Calculated properties

According to TPSS, neutral Sc<sub>i</sub> in Y<sub>2</sub>Sc<sub>3</sub>InN<sub>6</sub> (Pmm2) (24 atoms per supercell, pure elements as reference) (remark: doubtful: it includes the strain energy of another functional's geometry) has a defect formation energy of 4.8 eV.
At the GGA-PBEsol level, Co<sub>3</sub>Cu<sub>3</sub>Sn<sub>2</sub> (Pmmm) shows an a-axis lattice constant of 3.763 Å, a unit-cell parameter b of 3.791 Å, a lattice parameter c of 7.223 Å, a theoretical density of 9.749 g/cm3, an average nearest-neighbour interatomic distance of 2.604 Å and a mean bond length at the Co site for 12-fold coordination of 2.630 Å.
At the r²SCAN level, neutral V<sub>La</sub> (site 1 of 3) in La<sub>5</sub>Pt<sub>2</sub>Sn (Fmmm) (32 atoms per supercell) shows an average nearest-neighbor outward relaxation at the defect site of -0.057 Å and a maximum host-atom displacement of 0.219 Å.
According to r²SCAN, a sheet of Hf<sub>2</sub>TaSSe<sub>5</sub> (remark: doubtful) has a DOS within ~0.4 eV of E<sub>F</sub> of 0.373 states/eV per atom.